Computed values

When HfRhPdZn [I-4m2, no. 119] is calculated with r2SCAN, the average Bader charge of Hf is 1.74 e, the average Bader charge of Rh is -1.02 e, the average Bader charge of Pd is -0.88 e and the average Bader charge of Zn is 0.16 e.
When MnCl2·4H2O [P21/c] is calculated with HSE06, the max. abs. magnetic moment per Mn atom (within atomic spheres) is 4.28 μB.
When Hg2As3Br [C2/c, no. 15] is calculated with r2SCAN+rVV10, the EFG V_zz (Br) is -5.41 ×10²¹ V/m², the EFG asymmetry (Br) is 0.18, the modulus of the bromine nuclear quadrupole coupling e²Qq/h is 40.4 MHz and the highest zero-field quadrupole resonance frequency of the Br nuclei is 20.3 MHz.
When Sc5Zn4Al [P4/mmm] is calculated with r2SCAN, the imaginary part of the dielectric constant due to interband transitions at 0.5 eV is 11, the imaginary part of the dielectric constant due to interband transitions at 0.75 eV is 4.8, the imaginary part of the dielectric constant due to interband transitions at 1 eV is 8.4, the imaginary part of the dielectric constant due to interband transitions at 1.25 eV is 20, the imaginary part of the dielectric constant due to interband transitions at 1.5 eV is 26 and the imaginary part of the dielectric constant due to interband transitions at 2 eV is 20.
When ZrCrGe2 [Pbam] is calculated with r2SCAN, the elastic stiffness constant C44 is 93.3 GPa, the elastic stiffness constant C55 is 93.4 GPa and the elastic stiffness constant C66 is 85.0 GPa.
We ran r2SCAN on Zr6NbBi2 [P-62m, no. 189] and found that its L* is 78, its CIELAB a* is 1, its b* coordinate in CIELAB colour space is 5 and its chroma in the CIE L*a*b* colour space is 5.
When LaSiP3 [P21/c, no. 14] is calculated with r2SCAN, the electron DOS effective mass is 0.60 m0, the effective DOS N_c (T = 300 K) is 1.2e+19 cm^-3, the energy difference between the first and second conduction bands is 0.20 eV, the hole effective mass is 0.78 m0, the density of states effective mass of holes is 2.4 m0 and the effective DOS N_v (T = 300 K) is 9.1e+19 cm^-3.
We ran r2SCAN on Hf2TiNi4As4 [Pm, no. 6] and found that its elastic stiffness constant C11 is 219 GPa, its elastic stiffness constant C12 is 103 GPa, its elastic stiffness constant C13 is 102 GPa, its elastic stiffness constant C22 is 235 GPa, its elastic stiffness constant C23 is 114 GPa and its elastic stiffness constant C33 is 269 GPa.
We ran r2SCAN+rVV10 on CH7ClCuN2O6 [Pnma] and found that its energy offset ΔE to the next same-spin valence band is 0.00 eV.
When Y6CrGe2S14 [P1] is calculated with r2SCAN, the 3p orbital population per S atom (occupied states) is 4.7 and the centre of gravity of the occupied S 3p states with respect to the top of the valence band is -4.06 eV.
We ran r2SCAN+rVV10 on W3MoTe6Se2 [P-6m2, no. 187] and found that its 5p orbital population per Te atom (occupied states) is 4.1, its centre of gravity of the occupied Te 5p states with respect to the top of the valence band is -3.25 eV, its 4p orbital population per Se atom (occupied states) is 4.3 and its centre of gravity of the occupied Se 4p states with respect to the top of the valence band is -4.01 eV.
When Ba2CuAuN [P4/mmm, no. 123] is calculated with r2SCAN+rVV10, the imaginary part of the dielectric constant due to interband transitions at 0.5 eV is 16, the imaginary part of the dielectric constant due to interband transitions at 0.75 eV is 9.6, the imaginary part of the dielectric constant due to interband transitions at 1 eV is 13, the imaginary part of the dielectric constant due to interband transitions at 1.25 eV is 11, the imaginary part of the dielectric constant due to interband transitions at 1.5 eV is 8.1 and the imaginary part of the dielectric constant due to interband transitions at 2 eV is 4.7.
When NiIn(BO3)2 [P-1, no. 2] is calculated with r2SCAN+U, the energy offset ΔE to the next same-spin valence band is 0.27 eV.
We ran r2SCAN+U on Sr2YCu3O6 [P4/mmm, no. 123] and found that its average Bader charge of Sr is 1.60 e, its average Bader charge of Y is 2.23 e, its average Bader charge of Cu is 0.86 e and its average Bader charge of O is -1.33 e.
When TeS2 [R-3m, no. 166] is calculated with HSE06, the theoretical band gap is 0.78 eV.
We ran r2SCAN on Mn6FeIr [P4/mmm, no. 123] and found that its shear modulus is 84.1 GPa, its tensile modulus is 206 GPa, its transverse contraction ratio is 0.22, its density ρ is 8.79 g/cc, its bulk modulus B is 124 GPa and its universal anisotropy index A^U is 1.0.